Computed values

Calculations on W2IrPt (P4/mmm, tetragonal) with PET-OMAD-S (machine-learned potential) (remark: without LO-TO splitting) yield a top optical phonon of 175 cm⁻¹.
Calculations on Na2YGaS4 (I-4) with DFT (PBEsol) (remark: doubtful: it relaxed to a cell whose proportions differ from the given one's by over 8%; without LO-TO splitting) yield a top optical phonon of 340 cm⁻¹.
With r2SCAN+D3(BJ), we obtain for dolomite-type SrMgC2O6 (+2% biaxial strain in the (0001) plane, other dimensions held) (remark: without LO-TO splitting) a top optical phonon of 1434 cm⁻¹.
With DFT (PBEsol), we obtain for YTaAl (P4/nmm) (remark: without LO-TO splitting) a top optical phonon of 300 cm⁻¹.
Calculations on ScHf3Zr2 (P-62m) with r2SCAN meta-GGA (remark: without LO-TO splitting) yield a top optical phonon of 221 cm⁻¹.
Calculations on Zr2Co2Ag (Immm, orthorhombic) (+0.75% biaxial strain in the (001) plane) with DFT (PBEsol) (remark: without LO-TO splitting) yield a top optical phonon of 278 cm⁻¹.
With r2SCAN meta-GGA, we obtain for In2AlBAs4 (Amm2, orthorhombic) (remark: without LO-TO splitting) a top optical phonon of 521 cm⁻¹.
With r2SCAN meta-GGA, we obtain for SnSi3 (R-3m, rhombohedral) (on the lattice of GeSi3) (remark: without LO-TO splitting) a top optical phonon of 551 cm⁻¹.
Calculations on InGaI6 (C2, monoclinic) (on the lattice of InGaAt6) with PET-MAD-S 1.6+D3(BJ) (machine-learned potential) (remark: without LO-TO splitting) yield a top optical phonon of 178 cm⁻¹.
With r2SCAN meta-GGA, we obtain for TiInSeS (R3m, rhombohedral) (remark: without LO-TO splitting) a top optical phonon of 362 cm⁻¹.
Calculations on InAl3P3As (P3m1, trigonal) with DFT (PBEsol) (remark: without LO-TO splitting) yield a top optical phonon of 447 cm⁻¹.
With r2SCAN meta-GGA, we obtain for TiRhAg (C2/c, monoclinic) (remark: without LO-TO splitting) a top optical phonon of 247 cm⁻¹.